Simulation summary

| Compound | Symmetry | System | Theory | Remark | Result |
|---|---|---|---|---|---|
| AlIr | Pm-3m, No. 221 | Si_Al | RPBE + defect scattering theory | not checked against measurements | Δρ0/c in the dilute limit 1.04 μΩ cm per at.% |
| Ru | P6_3/mmc, No. 194 | Co_Ru | PBEsol + defect scattering theory | it's magnetic in only some functionals | isotropic average of the dilute-limit defect resistivity per at.% 1.05 μΩ cm per at.% |
| CoSi2 | Fm-3m, No. 225 | Zn_Co | PBEsol + defect scattering theory | not checked against measurements | Δρ0/c in the dilute limit 2.63 μΩ cm per at.% |
| RhSi | P213 | Cl on Si's site | PBEsol + defect scattering theory | not checked against measurements; only the initial slope, as a whole at.% may add far less; may not be converged with the cell's size | Δρ0/c in the dilute limit 188 μΩ cm per at.% |
| Al3Ni2 | P-3m1, No. 164 | off-center substitutional C at the Ni site | RPBE + defect scattering theory | not checked against measurements | isotropic average of the dilute-limit defect resistivity per at.% 42.2 μΩ cm per at.% |
| TaSi2 | P6_222, No. 180 | off-center substitutional Cl at the Ta site | PBEsol + defect scattering theory | not checked against measurements | isotropic average of the dilute-limit defect resistivity per at.% 64.3 μΩ cm per at.% |
| TiSi2 | Fddd | Ge on Ti's site, with a the shortest axis and c the longest | RPBE + defect scattering theory | not checked against measurements | isotropic average of the dilute-limit defect resistivity per at.% 34.5 μΩ cm per at.% |
| MoSi2 | I4/mmm, No. 139 | Mg_Mo | LAK + defect scattering theory | not checked against measurements; only the initial slope, as a whole at.% may add far less; may not be converged with the cell's size | isotropic average of the dilute-limit defect resistivity per at.% 143 μΩ cm per at.% |